formula; space group; method; result; experiment
Ba₂CdUS₅; #36; r2SCAN+rVV10; magnetization 0.097 T; -
Fe6RhPt; P4/mmm; r²SCAN; "magnetization 2.17 T; spin polarization P at the Fermi energy -42 %"; -
Fe₃Co₅; #166; r²SCAN; "magnetization 2.34 T; spin polarization P at the Fermi energy -65 %"; -
CrAm6Si2S14; P3; r²SCAN; "magnetization 0.79 T; spin polarization P at the Fermi energy 100 %"; -
Ga₂CrVO₆; #146; r2SCAN+U; magnetization 0.59 T; -
Ni₃Pt; #63; r²SCAN; "magnetization 0.64 T; spin polarization P at the Fermi energy -73 %"; Ni0.75Pt0.25 (alloy): saturation moment per atom = 0.44 μB
CoPdPt₂; #160; r²SCAN; "magnetization 0.65 T; spin polarization P at the Fermi energy -63 %"; -
Sc₈Ni₂Pt; #12; r²SCAN; "magnetization 0.030 T; spin polarization P at the Fermi energy 19 %"; -
Cu₂U₃O₈(CO₃)₂(OH)₂·4H₂O; #2; r2SCAN+U+rVV10; magnetization 0.057 T; -
Sc₄FeCo; #123; r²SCAN; "magnetization 0.18 T; spin polarization P at the Fermi energy 25 %"; -
CaEuTi₂N₄; #25; r²SCAN; "magnetization 0.74 T; spin polarization P at the Fermi energy 82 %"; -
WMnPd₆; #123; r²SCAN; "magnetization 0.50 T; spin polarization P at the Fermi energy 41 %"; -
Sr₂Pd₂In; #71; r²SCAN; "magnetization 0.031 T; spin polarization P at the Fermi energy 3 %"; -
ScTi₂P; #63; r²SCAN; "magnetization 0.25 T; spin polarization P at the Fermi energy -17 %"; -
Cr₄Mn₅Al; #123; r²SCAN; "magnetization 0.54 T; spin polarization P at the Fermi energy -13 %"; -
La₃CTe; #62; r2SCAN+rVV10; "magnetization 0.084 T; spin polarization P at the Fermi energy 87 %"; -
NiRhCu₂; #12; r²SCAN; "magnetization 0.20 T; spin polarization P at the Fermi energy -46 %"; -
CaPuV₂O₈; #119; r2SCAN+U; magnetization 0.29 T; -
V₃Ni₇; #12; r²SCAN; "magnetization 0.32 T; spin polarization P at the Fermi energy 24 %"; -
Ca₈Al₃; #2; r²SCAN; "magnetization 0.017 T; spin polarization P at the Fermi energy 35 %"; -
LaYAgSn; F-43m; r²SCAN; "magnetization 0.10 T; spin polarization P at the Fermi energy 16 %"; -
Co₅Zn₃; #65; r²SCAN; "magnetization 1.05 T; spin polarization P at the Fermi energy -39 %"; -
CrTa2Se6; C2/m; r2SCAN+rVV10; "magnetization 0.15 T; spin polarization P at the Fermi energy -49 %"; -
RbLaVS₄; #2; r2SCAN+rVV10; magnetization 0.061 T; -
KNa2CrF6; P21/c; r2SCAN+U; magnetization 0.25 T; -
RbCeSnSe3; P21/m; r2SCAN+rVV10; magnetization 0.056 T; -
Ce₅AsS₄; #139; r²SCAN; "magnetization 0.17 T; spin polarization P at the Fermi energy 22 %"; -
Y₆GaBi₂; #189; r2SCAN+rVV10; "magnetization 0.27 T; spin polarization P at the Fermi energy -65 %"; -
HfFe₂Pd₈; #12; r²SCAN; "magnetization 0.53 T; spin polarization P at the Fermi energy -25 %"; -
Pu₂Cl₅; #15; r2SCAN+rVV10; magnetization 0.73 T; -
Ti₂V₂Ga₃; #65; r²SCAN; "magnetization 0.023 T; spin polarization P at the Fermi energy 2 %"; -
VNiRhGa; F-43m; r²SCAN; "magnetization 0.53 T; spin polarization P at the Fermi energy 24 %"; -